| compound | functional | remark | VBO (film − the substrate) [eV] | CBO (film − the substrate) [eV] |
|---|---|---|---|---|
| I4/mmm Ba3In2O6(001) on Pm-3m BaSnO3(100) | r2SCAN+rVV10 with HSE06 band edges | - | 0.805 | 0.337 |
| Pca21 Bi2MoO6 (100) on Fd-3m MgAl2O4 (110) | r2SCAN+rVV10 with HSE06 band edges | - | 0.599 | -3.63 |
| P63mc ZnO(11-20) on P2/c Lu2WO6(100) | r2SCAN+rVV10 with HSE06 band edges | - | 1.75 | -0.470 |
| P-3m1 MgI2 (0001) on P63mc CdS (0001)A | r2SCAN+rVV10 with HSE06 band edges | - | -1.15 | 0.795 |
| Pmc21 AlInN2(110) [wurtzite (10-10)] on Fm-3m RbF(100), fit 2 | r2SCAN+rVV10 with HSE06 band edges | - | 3.76 | -1.47 |
| P-1 CaGe2O5(010) on Cmce P(010) | r2SCAN+rVV10 with HSE06 band edges | - | -4.20 | 0.0778 |
| Fd-3m Lu2Ti2O7 (110) on Fm-3m Cs2SnCl6 (110) | r2SCAN+rVV10 with HSE06 band edges | - | 1.18 | 1.54 |
| P-3m1 SrZn2P2 (0001) on I4/mmm Ba2ZnN2 (101) | r2SCAN+rVV10 with HSE06 band edges | - | 0.479 | 0.741 |
| P-3m1 MgBe2N2(0001) on R-3 MgTiO3(0001) | r2SCAN+rVV10 with HSE06 band edges | - | 3.93 | 4.09 |
| Fm-3m BaTe(100) on Fm-3m RbBr(100) | r2SCAN+rVV10 with HSE06 band edges | - | 2.66 | -0.653 |
| Fm-3m K2O (111) on I4/m Ga2Te5 (100) | r2SCAN+rVV10 with HSE06 band edges | - | 0.137 | 1.86 |
| C2/m BaBiO3 (20-1) on 6H SiC (0001)A, coincidence cell 4 | r2SCAN+rVV10 with HSE06 band edges | - | 0.544 | -1.78 |
| P-3m1 CaMg2As2 (0001) on P63mc CdSe (0001)A | r2SCAN+rVV10 with HSE06 band edges | - | 1.00 | 1.38 |
| C2/c Ba2ZnO3 (001) on Pm-3m SrTiO3 (100) | r2SCAN+rVV10 with HSE06 band edges | - | -0.436 | 0.697 |
| P63mc MgTe (11-20) on Cmc21 Gd3GaO6 (110) | r2SCAN+rVV10 with HSE06 band edges | 4f levels left out | 1.68 | -0.529 |
| Pnna BiNbO4 (010) on I41/amd TiO2 (101) | r2SCAN+rVV10 with HSE06 band edges | - | 2.34 | 2.89 |
| F-43m ScPtSb (110) on F-43m CdTe (110) | r2SCAN+rVV10 with HSE06 band edges | - | 1.45 | 0.937 |
| P63mc ZnO (10-10) on Cmcm MgTi2O5 (110) | r2SCAN+rVV10 with HSE06 band edges | - | 0.743 | -1.19 |
| Pa-3 SrN2O6 (100) on Pm-3m SrTiO3 (100) | r2SCAN+rVV10 with HSE06 band edges | - | -1.29 | 1.16 |
| Pm-3m CsPbCl3(110) on F-43m GaAs(110) | r2SCAN+rVV10 with HSE06 band edges | - | -0.860 | -0.613 |
| F-43m BeS (111)B on R-3m RbHoO2 (0001) | r2SCAN+rVV10 with HSE06 band edges | 4f levels left out | 1.62 | 0.635 |
| Pna21 ZnSiN2 (120) on Pmc21 ScAlN2 (100) [wurtzite (11-20)] | r2SCAN+rVV10 with HSE06 band edges | - | 0.377 | 1.05 |
| Pm-3m CsCl (110) on F-43m BeSe (110) | r2SCAN+rVV10 with HSE06 band edges | - | -0.397 | 2.86 |
| P4/nmm BiOF (001) on Pnma SrTa2O6 (001) | r2SCAN+rVV10 with HSE06 band edges | - | -0.0371 | -0.637 |